Calculated properties

| Compound | Space group | Method | Theoretical least direct gap [eV] | Theoretical band gap with spin-orbit coupling [eV] |
|---|---|---|---|---|
| NaAlO2 | P41212 | HSE06 | 5.46 | 5.46 |
| monoclinic C8H13ClN2O4Pd | P2_1/m, #11 | HSE06 | 5.42 | 5.38 |